Computed values

DFT-PBEsol gives hafnium chromium titanium nitride (HfCr₂TiN₂) (Pm, monoclinic) a shortest distance from Cr to its first shell of neighbours of 1.942 Å and a longest distance from Cr to its first shell of neighbours of 1.972 Å. PET-OMat-S (machine-learned potential) gives the Hf-Co-Ga compound Hf₃Co₂Ga₃ (P-62m, hexagonal) a lowest optical phonon at the zone centre (negative if imaginary) of 89.56 cm⁻¹.